Simulation summary

Formula & Space group & Case & Method & Remark & Result \\
\hline
hexagonal ruthenium (Ru) & P6_3/mmc, #194 & Te_Ru at the unstable stacking fault along the 1/3[1-100] slip path on (0001) & RPBE on r2SCAN geometries & not checked against measurements; the reference site may not be converged & segregation energy (on the site nearest the fault plane, negative if bound) -0.813 eV \\
hexagonal rhenium (Re) & P6_3/mmc, #194 & Sn substituting for Re at the I2 intrinsic stacking fault on (0001) & RPBE on r2SCAN geometries & not checked against measurements; the reference site may not be converged & segregation energy (on the site nearest the fault plane, negative if bound) -0.066 eV; segregation energy (on the lowest site near the fault, negative if bound) -0.093 eV \\
hexagonal silicon carbide (SiC) & P6_3mc, #186 & Hf_Si at the (0001) double Shockley stacking fault (2SSF) of type (6,2), 4H polytype, Zhdanov notation read towards the Si face, charge state 0 & PBEsol on rescaled r2SCAN geometries (VASP) & not checked against measurements & segregation energy (on the site nearest the fault plane, negative if bound, from the bulk's cubic site) 0.156 eV; segregation energy (on the lowest site near the fault, negative if bound, from the bulk's cubic site) 0.152 eV \\
cubic silicon (Si) & Fd-3m, #227 & interstitial silver atom at an extrinsic-type stacking fault lying in the (111) plane, q = +1 & PBEsol on rescaled r2SCAN geometries (VASP) & not checked against measurements & segregation energy (on the lowest site in or beside the fault, negative if bound) -0.196 eV \\
B in place of one Ti atom 1.8 Å below the Si-terminated C54-TiSi2(111) surface & - & axes a < b < c, B relaxes off the site & RPBE on rescaled rev-vdW-DF2 geometries & the same calculation in rev-vdW-DF2 missed its lab check on pure metals; the clean surface is partly reconstructed; a host atom moved far off its site; metastable, as the impurity lies lower away from the site; reference state: metastable, as the impurity lies lower away from the site & segregation energy (from the like site 4.7 Å deep, negative if this site is favored) -0.75 eV \\
cubic gallium antimonide (GaSb) & F-43m, #216 & Be_Ga at the (110) APB, q = -1 & HSE06 on r2SCAN geometries (VASP) & not checked against measurements & segregation energy (on the site nearest the fault plane, negative if bound) 0.199 eV; segregation energy (on the lowest site near the fault, negative if bound) -0.014 eV \\
cubic indium phosphide (InP) & F-43m, #216 & Se_P at the (110) APB, after in-plane rigid-body translation from the ideal configuration, in the +1 charge state & DFT-r2SCAN & not checked against measurements & segregation energy (on the site nearest the fault plane, negative if bound) 0.582 eV; segregation energy (on the lowest site near the fault, negative if bound) -0.026 eV \\
Al3Sc & Pm-3m & Ti on Sc's site at the superlattice intrinsic stacking fault on (111), with a shift of 1/3[-1-12] & PBEsol on r2SCAN geometries & not checked against measurements; the reference site may not be converged & segregation energy (on the site nearest the fault plane, negative if bound) 0.037 eV; segregation energy (on the lowest site near the fault, negative if bound) -0.011 eV \\